DFT results

Compound; Symmetry; Case; Method; Remark; Result
tetragonal YbSb2O4Cl; #123; -; SevenNet-0 (machine-learned potential); -; volume 15.4 Å³ per atom
orthorhombic Al4Cu3AgTi4; #38; neutral Ti vacancy defect (VTi) (next to 2 Ag, 7 Al, 3 Cu and 4 Ti), relative to the pure elements, supercell of 36 atoms; r²SCAN; -; defect formation energy 2.80 eV
trigonal TiWSiC3; #156; (11-20) face, 7.9 Å thin film; HSE; doubtful: it includes the strain energy of another functional's geometry; surface energy 1.98 J/m²
Ag8CuIn3; P3m1; -; r²SCAN; -; "lattice constant a 3.008 Å; lattice constant c 28.81 Å"
PbGe3; I-42d; -; revTPSS; doubtful: it includes the strain energy of another functional's geometry; energy of formation 0.19 eV per atom
hexagonal Co2NiGe2; #187; (11-20) face, 5.8 Å thin film; r²SCAN+rVV10; not the ground state; work function 4.92 eV
monoclinic Cu6Ni6La; #12; neutral Cu vacancy defect (VCu) (site 2 of 3), relative to the pure elements, supercell of 26 atoms; HSE; doubtful: it includes the strain energy of another functional's geometry; defect formation energy 1.04 eV
Pt4NiPd5Cu2; I4/mmm; -; EAM (force field); -; volume 14.0 Å³ per atom
hexagonal Pb3Zr5Se; #193; substitutional Te on the Se site (TeSe), 1 out of 4; r²SCAN; -; density of states within about 0.4 eV of the Fermi level 0.469 states/eV per atom
La2Rh4ZnGa3; P-4m2; -; HSE; -; density of states within about 0.4 eV of the Fermi level 0.380 states/eV per atom
hexagonal ZrSc2S3; #194; neutral Sc self-interstitial (Sc(i)), relative to the pure elements, supercell of 36 atoms; r²SCAN; -; defect formation energy 3.98 eV
wolframite-type MoNiO4; #13; substitutional Fe on the Ni site (FeNi), 1 out of 4; HSE; "not the ground state; doubtful: it includes the strain energy of another functional's geometry"; substitution energy -0.12 eV
monoclinic GaZnFe4; #12; (010) face, 4.0 Å thin film; r²SCAN; -; surface energy 1.97 J/m²
marrite (PbAgAsS3); -; (001) face, 3.6 Å thin film; HISS+SOC; -; calculated band gap 2.57 eV
tetragonal Al4GaBa2Si3; #115; neutral Ba vacancy defect (VBa), calculated in a cell of 30 atoms; r²SCAN; -; "mean outward shift of the defect site's first shell of neighbours -0.057 Å; largest shift of a host atom 0.137 Å"
AgCuAl2; P3m1; Zn substituting for Al (next to 3 Ag and 9 Al), 1 in 18; r²SCAN; -; density of states within about 0.4 eV of the Fermi level 0.266 states/eV per atom